Computed values

DFT-HSE06 gives BaTiO3 in P3m1, trigonal a calculated smallest valence-to-conduction band gap at the same k-point of 3.414 eV. In experiments on BaTiO3 (P4mm), the smallest direct gap is 3.05 eV (298 K, optical absorption).
N12 predicts that MgCd3STe3 in P3m1, trigonal has a calculated smallest valence-to-conduction band gap at the same k-point of 0.891 eV.
evGW0@r²SCAN gives BaYAgSe3 in Cmcm a calculated smallest valence-to-conduction band gap at the same k-point of 2.689 eV.
rev-vdW-DF2 gives HfPtS3Te in P3m1 (remark: doubtful: the gap is so narrow that the bands may be crossed or inverted) a calculated smallest valence-to-conduction band gap at the same k-point of 0.801 eV.
DFT-HSE06 predicts that CsCdZn3As3 in Pmm2, orthorhombic has a calculated smallest valence-to-conduction band gap at the same k-point of 0.687 eV and an optical transition energy (median) of 4.118 eV.
DFT-HSE06 gives MgTa2S4 in Imm2, orthorhombic (P = 12 GPa) a calculated smallest valence-to-conduction band gap at the same k-point of 0.914 eV.
DFT-PBEsol predicts that InAlPAs in Pmm2, orthorhombic (+1.5% axial strain in the [001] direction) has a calculated smallest valence-to-conduction band gap at the same k-point of 0.964 eV.
evGW@r²SCAN gives C4H12I4N2 in P-1, triclinic (P = 9 GPa) a calculated smallest valence-to-conduction band gap at the same k-point of 3.539 eV.
HSE06+D3(BJ) predicts that Bi3Se3O2 in I4/mmm, tetragonal (P = 6 GPa) has a calculated smallest valence-to-conduction band gap at the same k-point of 0.678 eV.
DFT-HSE06 predicts that indium β-alumina (InAl11O17) (biaxially strained by +1% in the (10-10) plane) has a calculated smallest valence-to-conduction band gap at the same k-point of 4.832 eV.
GW (G0W0@HSE06) predicts that Ga2SSeTe in Cm has a calculated smallest valence-to-conduction band gap at the same k-point of 2.163 eV.
DFT-r2SCAN gives Cs3RhF6 in C2/m (+2% uniaxial strain along [010]) a calculated smallest valence-to-conduction band gap at the same k-point of 2.755 eV.
HSEsol predicts that Zr2Mo3WO16 in P1, triclinic (biaxially strained by +1% in the (001) plane) has a calculated smallest valence-to-conduction band gap at the same k-point of 4.421 eV.
DFT-HSE06 gives Cd4ZnSTeSe3 in C2 (+0.8% uniaxial strain along [010]) a calculated smallest valence-to-conduction band gap at the same k-point of 1.492 eV.
AK13 gives Y3ScO6 in R3 (-0.8% uniaxial strain along [0001]) a calculated smallest valence-to-conduction band gap at the same k-point of 5.435 eV.
DFT-r2SCAN gives BaCu2S2 in I4/mmm, tetragonal (-0.75% axial strain in the [110] direction) a calculated smallest valence-to-conduction band gap at the same k-point of 0.724 eV. As measured, unstrained BaCu2S2 (α, Pnma) has a band gap of 2.3 eV.